Calculated properties

## fcc Cu symmetric tilt Σ5 (210)/[001] GB with Co solute, area per solute atom of 0.86 nm²
r²SCAN results
remark: this method missed its lab check
minimum segregation energy over all sites, relative to a substitutional site in bulk Cu (negative if bound): -0.01 eV